Compound; Space group; Method; ΔH_f [eV/atom]
Zr2InC; R-3m; r²SCAN+rVV10; -0.86